When the (100) surface of SrGaAlS4 (P4/nbm) (11.0 Å film) is calculated with LAK, the IP is 6.8 eV.
We ran r2SCAN on Ni6Au2Cu2In5 (P3m1, No. 156) and found that its DOS near EF (about ±0.4 eV) is 0.557 states/eV per atom.
When lead substituting for gallium in Zr2GaSb3 (P-4m2, No. 115) (1 in 4) is calculated with PBEsol, the DOS near EF (about ±0.4 eV) is 0.365 states/eV per atom.
When selenium substituting for tellurium (site 5 of 6) in Mg2Cd5STe6 (Cm, No. 8) (1 in 12) is calculated with r2SCAN+SOC (remark: doubtful: it includes the strain energy of another functional's geometry), the substitution energy is -0.5 eV.
When the Ba5P4 (0 0 1) surface (Cmce, No. 64) (12.5 Å film) is calculated with HSE06, the calculated Eg (direct) is 1.403 eV.
We ran PBEsol on lead substituting for tin (site 3 of 4) in La3Ru2Sn7 (P2/m, No. 10) (1 in 14) and found that its substitution energy is 0.7 eV.
We ran r2SCAN on Fe5Co6Si (Immm, No. 71) and found that its atomic volume is 11 Å³ per atom.
We ran LDA on CdHgZn2Te4 (I-4, No. 82) and found that its aggregate shear-wave velocity VS is 1.648 km s⁻¹ and its ΘD (elastic) is 176.5 K.
When Pb substituting for Ga (site 2 of 5) in In3Ga5As7Sb (P1) (1 in 10) is calculated with PBEsol (remark: doubtful), the substitution energy is 1.2 eV.
We ran MS-B86bl on the Nb2Co2In (1 0 1) surface (P4/mbm, No. 127) (8.4 Å film) and found that its DOS near EF (about ±0.2 eV) is 0.817 states/eV per atom.
When the Sc2S3 (10-10) surface (R-3c, No. 167) (7.4 Å film) is calculated with vdW-DF-cx, the E_vac − E_CBM is 4.6 eV.
When a neutral S-on-Sn antisite (site 2 of 2) in Hf3Sn2S5Se5 (P3m1) (45-atom cell) is calculated with LC-ωPBE, the calculated largest energy gap near the Fermi level is 5.502 eV and the calculated energy of the lowest unoccupied state relative to the highest occupied state is 5.502 eV.
When Mo substituting for Sc (next to 3 Si and 3 Te) in Sc8Si3Te4Se (R-3m) (1 in 16) is calculated with r2SCAN+SOC, the DOS near EF (about ±0.4 eV) is 0.388 states/eV per atom.
We ran optB86b-vdW on bismuth substituting for antimony (site 1 of 2) in Zr2TiNi4Sb4 (I-42m, No. 121) (1 in 12) and found that its calculated largest energy gap near the Fermi level is 0.454 eV and its calculated energy of the lowest unoccupied state relative to the highest occupied state is 0.454 eV.
We ran optB88-vdW on the Au3Cu2 (0 0 1) surface (C2/m, No. 12) (4.5 Å film) and found that its calculated energy gap is 0.0 eV.
We ran r2SCAN on zinc substituting for arsenic (site 1 of 3) in Ba2AuCu3As4 (C222, No. 21) (1 in 12) and found that its substitution energy is 0.6 eV.
We ran PBEsol on RbNbCl6 (R-3, No. 148) and found that its bulk modulus K is 10 GPa.
When Lu substituting for Ru in B2 RuAl (Pm-3m) (1 in 16) is calculated with PET-MAD-S 1.6 (machine-learned potential), the substitution energy is 0.6 eV.
When the Ti8Ir2Ga (1 1 0) surface (C2/m, No. 12) (12.3 Å film) is calculated with LDA (remark: doubtful: it includes the strain energy of another functional's geometry), the surface energy per unit area is 2.5 J/m^2.
We ran PET-OMAD-S (machine-learned potential) on the Rb2H2Te (0 1 0) surface (C2/c, No. 15) (8.9 Å film) and found that its surface energy per unit area is 0.2 J/m^2.
We ran EAM (force field) on Ti2Mo3 (C2/m, No. 12) and found that its atomic volume is 16 Å³ per atom.
We ran r2SCAN on a neutral vacancy on the zirconium sublattice in ZrPd5As (P4/mmm, No. 123) (28-atom cell, from the pure elements) and found that its defect formation enthalpy ΔHf is 3.3 eV.
We ran PET-MAD-S 1.6 (machine-learned potential) on FrLiHgSe2 (I-4m2, No. 119) and found that its C44 is 14.91 GPa, its Poisson's ratio (Voigt–Reuss–Hill average) is 0.247, its longitudinal acoustic velocity (polycrystalline average) is 2.633 km s⁻¹, its aggregate shear-wave velocity VS is 1.525 km s⁻¹ and its ΘD (elastic) is 161.7 K.
We ran mBEEF on TaRh2Al (I4/mmm, No. 139) and found that its enthalpy of formation is -0.9 eV atom⁻¹.
When a neutral vacancy on the oxygen sublattice (next to 2 Ca and 3 In) in CaIn2O4 (Cmcm, No. 63) (28-atom cell, from the pure elements) is calculated with HSE06 (remark: doubtful: it includes the strain energy of another functional's geometry), the defect formation enthalpy ΔHf is 4.6 eV.
When CaFeNiAs2 (I-4m2, No. 119) is calculated with r2SCAN (remark: not the ground state), the DOS near EF (about ±0.2 eV) is 0.531 states/eV per atom, the spin polarisation near the Fermi level is -17.35 % and the largest local spin magnetic moment μ_spin is 2.491 μ_B.
When a neutral H interstitial in InAl7PAs7 (Cm) (32-atom cell) is calculated with r2SCAN, the maximum change in position of a host atom is 0.738 Å.
When Y3Pd2Sn3 (P-62m) is calculated with r2SCAN, the DOS near EF (about ±0.2 eV) is 0.491 states/eV per atom.
We ran r2SCAN on Ta substituting for Zr in Sc4ZrRh5 (P4/mmm) (1 in 4) and found that its substitution energy is 1.1 eV.
When a neutral vacancy on the magnesium sublattice in MgSc3N (Pm-3m, No. 221) (35-atom cell, from the pure elements) is calculated with LDA (remark: doubtful: it includes the strain energy of another functional's geometry), the defect formation enthalpy ΔHf is 2.3 eV.
When a neutral vacancy on the gallium sublattice (site 3 of 3) in Sc2RhGa8 (Cmmm, No. 65) (33-atom cell) is calculated with LDA, the DOS near EF (about ±0.4 eV) is 0.368 states/eV per atom.
When the TlHClBr (0 1 0) surface (Cm, No. 8) (7.5 Å film) is calculated with PBEsol, the IP is 6.1 eV.